MgY2HfO6 (R-3) was studied in DFT (PBEsol), where its formation energy per atom equals -3.36 eV per atom.
LaPtGe2Si (I4mm) was studied in HSE06 hybrid DFT (remark: doubtful: it includes the strain energy of another functional's geometry), where its formation energy per atom equals -0.88 eV per atom.
Within PET-MAD-S 1.6 (machine-learned potential), InGa6P5As2 (R3m) is found to have a formation energy per atom of -0.45 eV per atom.
LaZr2Ga2 intermetallic (I4/mmm) was studied in LAK (remark: doubtful: it includes the strain energy of another functional's geometry), where its formation energy per atom equals -0.46 eV per atom.
MgZn3Hg2S5Se (Cm) was studied in PET-OMAD-S (machine-learned potential), where its formation energy per atom equals -0.67 eV per atom.
In3PSb2 (Imm2) was studied in DFT-LDA, where its formation energy per atom equals -0.12 eV per atom.
Ag2PbSeTe2 (Cmc21) was studied in mBEEF, where its formation energy per atom equals -0.16 eV per atom.
Ga2AsBi (I-42d) was studied in HSE06 hybrid DFT, where its formation energy per atom equals -0.22 eV per atom.
ZrSeH2 (R3m) was studied in DFT (PBEsol), where its formation energy per atom equals -0.90 eV per atom.
Within DFT (PBEsol), CuBi2MnO6 (C2/m) (remark: not the ground state) is found to have a formation energy per atom of -1.24 eV per atom.
La4Al4SeS (C2/m) was studied in PBEsol+D3(BJ) (remark: doubtful: it includes the strain energy of another functional's geometry), where its formation energy per atom equals -1.08 eV per atom.
Ti2WNi intermetallic (Fm-3m) was studied in r2SCAN meta-GGA, where its formation energy per atom equals -0.16 eV per atom.
Within DFT (PBEsol), Y2PdAl6 (P-3m1) is found to have a formation energy per atom of -0.57 eV per atom.
Within r2SCAN+SOC, palladium platinum telluride (PdPtTe10) (P-1) (remark: doubtful: it includes the strain energy of another functional's geometry) is found to have a formation energy per atom of -0.12 eV per atom.
Within DFT (PBEsol), KCdI2Br (P4/mmm) is found to have a formation energy per atom of -1.12 eV per atom.
Within PET-OMat-S (machine-learned potential), Ga7PAs6 (R3m) is found to have a formation energy per atom of -0.34 eV per atom.